DFT-HSE06 run on cubic USi3 (Pm-3m), point defect Y(U), on 1 of 8 sublattice sites finished: density of states within about 0.4 eV of the Fermi energy = 0.468 states/eV per atom